Formula & Space group & Functional & Directional harmonic mean hole mass ⟨1/mh*⟩⁻¹ [m0] \\
\hline
Mg₂CdC₃N₆ & C2/m & r2SCAN meta-GGA & 1.033 \\